Calculated properties

LAK gives a neutral vacant Pd site (VPd) (next to 4 Al and 8 Pd) in Pd5Au2Al in I4/mmm (supercell size: 32 atoms, reference: pure elements) (remark: doubtful: it includes the strain energy of another functional's geometry) a defect formation energy of 0.0 eV.
TM predicts that a neutral S antisite on the Hg site (SHg) in ordered Mg0.25Cd0.5Hg0.25S in P3m1 (supercell size: 32 atoms, reference: pure elements) (remark: doubtful: it includes the strain energy of another functional's geometry) has a defect formation energy of 1.1 eV.
AM05 predicts that a neutral In interstitial (In_i) in NaScIn2Cl6 in R3 (supercell size: 30 atoms, reference: pure elements) (remark: doubtful: it includes the strain energy of another functional's geometry) has a defect formation energy of 1.7 eV.
HSE06 predicts that a neutral vacant Ti site (VTi) (site 1 of 3) in Ti5Ru4Zn in P4/mmm (supercell size: 40 atoms, reference: pure elements) (remark: doubtful: it includes the strain energy of another functional's geometry) has a defect formation energy of 4.6 eV.
r2SCAN predicts that a neutral vacant Ti site (VTi) (12-fold site) in Ti3B2 in P4/mbm (30-atom cell, B-rich growth conditions) has a defect formation energy of 0.8 eV.
MS-PBEl gives a neutral Pb-on-Br antisite in Pb2GeBr6 in P-31m (27-atom cell, from the pure elements) (remark: doubtful: it includes the strain energy of another functional's geometry) a defect formation energy of 2.9 eV.
HSE06+D3(BJ) predicts that a neutral vacant Se site (VSe) (site 2 of 3) in ordered Hf0.5Ti0.5Se1.5Te0.5 in Pm (supercell size: 24 atoms, reference: pure elements) (remark: doubtful: it includes the strain energy of another functional's geometry) has a defect formation energy of 3.6 eV.
HSE06 predicts that a neutral vacant C site (VC) (next to 3 Ta and 2 W) in Ta3W5C3N5 in Pm (supercell size: 32 atoms, reference: pure elements) (remark: doubtful: it includes the strain energy of another functional's geometry) has a defect formation energy of 0.7 eV.
r2SCAN gives a neutral vacant Y site (VY) (site 1 of 2) in Y4SnN2S in P-6m2 (supercell size: 32 atoms, reference: pure elements) a defect formation energy of 3.0 eV.
PBEsol gives a neutral Au-on-Ag antisite in SrAu2AgZn2 in P-3m1 (36-atom cell, from the pure elements) a defect formation energy of -0.2 eV.
PBEsol predicts that a neutral Al-on-Ga antisite in In3Ga2AlAs6 in Pmm2 (24-atom cell, from the pure elements) has a defect formation energy of -0.3 eV.
r²SCAN+rVV10 gives a neutral vacant S site (VS) (next to 2 Pb, 3 Rb and 1 Th) in Rb2ThPbS4 in P2/m (supercell size: 32 atoms, reference: pure elements) a defect formation energy of 4.1 eV.
PBEsol gives a neutral vanadium antisite on the Ag site in RbAg2FeV2O8 in P-3 (supercell size: 42 atoms, reference: pure elements) (remark: not the ground state) a defect formation energy of -2.3 eV.
MACE-MPA-0 (machine-learned potential) predicts that a neutral interstitial Li atom (Li_i) in hexagonal LaH3O3 (supercell size: 28 atoms, reference: pure elements) has a defect formation energy of -0.5 eV.
PBEsol predicts that a neutral Mo antisite on the Nb site (MoNb) in NbMo4Pt2Cu in P-4m2 (supercell size: 32 atoms, reference: pure elements) has a defect formation energy of 0.7 eV.
HSE06 gives a neutral vacant Ga site (VGa) (site 4 of 4) in Ga2BP3 in P3m1 (supercell size: 48 atoms, reference: pure elements) (remark: doubtful: it includes the strain energy of another functional's geometry) a defect formation energy of 4.2 eV.
PBEsol predicts that a neutral Ca antisite on the As site (CaAs) in Ca3AsP2 in P-62m (supercell size: 36 atoms, reference: pure elements) (remark: doubtful: the cell isn't fully relaxed) has a defect formation energy of 3.7 eV.
r²SCAN+rVV10 predicts that a neutral vacant Bi site (VBi) (site 2 of 3) in Cs4TlBi3 in Pmm2 (supercell size: 32 atoms, reference: pure elements) has a defect formation energy of 1.8 eV.
SevenNet-l3i5 (machine-learned potential) gives a neutral vacant Se site (VSe) in InSeS in P2_1/c (supercell size: 24 atoms, reference: pure elements) a defect formation energy of 0.4 eV.
LDA predicts that a neutral Br antisite on the Pb site (BrPb) (site 2 of 2) in ordered K0.5Na0.5PbBr3 in R3 (supercell size: 30 atoms, reference: pure elements) (remark: doubtful: it includes the strain energy of another functional's geometry) has a defect formation energy of 3.2 eV.
LDA gives a neutral vacant Sn site (VSn) (site 3 of 4) in SrY2Sn9 in P4/mmm (supercell size: 24 atoms, reference: pure elements) (remark: doubtful: it includes the strain energy of another functional's geometry) a defect formation energy of 1.1 eV.
PBEsol gives a neutral Ti vacancy (site 2 of 2) in Ti4Ta3NbC8 in P-1 (32-atom cell, from the pure elements) a defect formation energy of 7.1 eV.
PBEsol gives a neutral Cu vacancy in Cu2MnSiSe4 in I-42m (32-atom cell, from the pure elements) a defect formation energy of 0.2 eV.
HSE06 gives a neutral V vacancy in VPdNi4 in F-43m (24-atom cell, from the pure elements) (remark: doubtful: it includes the strain energy of another functional's geometry) a defect formation energy of 3.3 eV.